First-principles data

Task: estimate the PBEsol+D3 result for a nanosheet of InS in P63/mmc (1L nanosheet).
Answer: electron affinity χ 4.6 eV

Task: estimate the vdW-DF-cx result for a nanosheet of 2H-MoTe2 (3 ML).
Answer: IP 4.9 eV
Experimentally, MoTe2 (P63/mmc) has an ionisation energy of 4.9 eV ((0001) face, photoemission).

Task: estimate the PET-OMat-S (machine-learned potential) result for AgAu in R-3m.
Answer: E_form -0.1 eV per atom
Experimentally, Ag0.5Au0.5 (alloy, Fm-3m) has a formation enthalpy of -0.95 kcal/mol (solid solution).

Q: What does HSE06@PBE give for the (110) facet of GeSe2Sn in Cmc21 (12.5 Å slab)?
A: The electron affinity χ is 3.5 eV.

Task: estimate the EAM (force field) result for PdPt3 in Pm-3m.
Answer: K0 284 GPa

Q: What does PET-MAD-S 1.6 (machine-learned potential) give for the (010) facet of Cd2HgSTe2 in Imm2 (8.9 Å slab)?
A: The surface formation energy is 0.3 J/m2.

Q: What does PBE give for Pb4S3Te in Pm-3m?
A: The atomic volume is 29 Å³/atom.

Task: estimate the PBE0 result for AsI3 in R-3.
Answer: calculated energy gap 3.4 eV
Experiment gives it a band gap of 2.08 eV (293 K, indirect, optical absorption).

Q: What does PBEsol give for Fe3O4 in I41/amd (remark: not the ground state)?
A: The unit-cell edge length a is 5.704 Å and the length of lattice vector c is 8.063 Å.

Q: What does r2SCAN give for a neutral Zn monovacancy (V_Zn) (6-fold site) in tetragonal O4TiZn2 (28-atom cell, μi = μi(pure element))?
A: The formation energy E_f is 5.9 eV.

Task: estimate the LDA result for a neutral N monovacancy (V_N) in NZr in P63/mmc (cell size N_atoms = 36).
Answer: mean outward relaxation of the nearest neighbours around the defect 0.044 Å and maximum change in position of a host atom 0.080 Å

Q: What does PBEsol give for the (11-20) surface of 4H-ZnS in P63mc (7.6 Å film)?
A: The electron affinity χ is 3.5 eV.
Measurements on ZnS (phase not stated) find an electron affinity of 3.9 eV (300 K).

Q: What does MACE-MPA-0+D3(BJ) (machine-learned potential) give for O8SiTi3 in Immm?
A: The atomic volume is 10 Å³/atom.

Task: estimate the PBE result for the (001) facet of Ge2Si4Ta3 in C2 (20.0 Å slab).
Answer: work function φ 4.3 eV

Task: estimate the PBE result for a nanosheet of SSe3SnTi.
Answer: work function φ 5.8 eV

Task: estimate the PBEsol result for substitutional P on the C site (P_C) in CHfN2Zr2 in P-3m1 (site fraction 1/4).
Answer: unit-cell edge length a 3.276 Å, length of lattice vector c 8.005 Å, mean dopant–neighbour distance over the 6 closest atoms 2.437 Å and volumetric strain based on volume per atom 3.393 %